[SOGGA] Pd3 Pt1 Ta4 (space group Fmm2): DOS near E_F (about ±0.2 eV) = 0.907 states/eV per atom